Computed values

At the ωB97X-D3(BJ) level, gaseous pyrazine shows a net charge on each CH group from Hirshfeld population analysis of 0.09 e and a net charge on each N atom from Hirshfeld population analysis of -0.17 e.